Calculated properties

Formula; Case; Theory; Remark; Zero-point vibrational energy (ZPVE) correction to the forward barrier height, with H [eV]; Change in forward barrier height due to zero-point energy, deuterated [eV]; Zero-point energy correction to the reverse barrier for hydrogen [eV]; ZPE(transition state) − ZPE(final state) for deuterium [eV]; ΔE_ZPE (reaction, H) [eV]; ZPE(final state) − ZPE(initial state), D isotope [eV]
O vacancy close to an interface in the HfO2:La/SiO2/Si(001) stack; 4.8 Å into the amorphous HfO2 from interface 2, the first interface of SiO2 with HfO2, total charge 0, reaction: the O vacancy + H2 → 2 H on its cations; DFT-r2SCAN; "one path at one site in one model; the reactants have a lower arrangement; only H's modes are counted; not checked against measurements"; -0.038; -0.027; -0.032; -0.023; -0.006; -0.004
Ge dangling bond backed by two Si and one Ge near the interface of SiO2 on relaxed Si0.5Ge0.5(001); 0.5 Å into the Si0.5Ge0.5 from interface 2, total charge -1, reaction: Ge-H → H in one of that atom's back bonds; DFT-r2SCAN; "one path at one site in one model; the products have a lower arrangement; only H's modes are counted; the same calculation in HSE06 missed its lab check"; -0.056; -0.039; -0.009; -0.006; -0.047; -0.033